At the PBEsol level, CsK₂BiF₆ (R3) shows a volume per atom of 21.8 A^3/atom.

According to PET-OMat-S (machine-learned potential), ordered Mg₀.₂₅Zn₀.₇₅S₀.₅Te₀.₅ (C2) ([100] axis strained by +1.6%, remaining dimensions unchanged) has a total energy per atom referenced to zero strain of 1.545 meV per atom and an axial stress under uniaxial loading (tensile positive) of 1.206 GPa.

At the PBEsol level, Cr₂Mn₃Al (P4/mmm) (ε_biax = +1.5% in the (001) plane) shows a D(E) averaged from about 0.2 eV below to about 0.2 eV above EF of 0.726 states/eV per atom, a total energy per atom referenced to zero strain of 7.932 meV per atom and an average in-plane stress (tensile positive) of 7.464 GPa.

At the LDA+U level, AgCuAl₂O₄ (P-6m2) (remark: doubtful) shows a direction-averaged hole mass mh (harmonic mean) of 1.585 mₑ.

According to r2SCAN, Mg₁₀GdY (C2/m) has a D(E) averaged from about 0.4 eV below to about 0.4 eV above EF of 0.517 states/eV per atom, a spin polarization near EF of -1.57 %, a maximum zone-centre vibrational frequency of the computational cell of 253.2 cm-1, a largest local spin magnetic moment μ_spin of 7.664 μB and an alloy formation enthalpy from the Cmmm parent compounds Mg₅Y and Mg₅Gd of -6.706 meV per atom.

According to r2SCAN, Y₃LuB₄ (Cm) (ε_biax = -0.8% in the (001) plane) has a distance from yttrium to the furthest atom in its first coordination sphere of 2.712 Å and a strain along the (001) plane normal of 0.468 %.

At the rVV10 level, AgCuAl (P-3m1) (in the unit cell of PtCuAl) shows a D(E) averaged from about 0.2 eV below to about 0.2 eV above EF of 0.215 states/eV per atom.

According to PET-MAD-S 1.6 (machine-learned potential), Hf₂In₂N (R-3m) (in the unit cell of Ti₂In₂N) (remark: without LO-TO splitting) has a top zone-centre optical mode of 604 cm-1.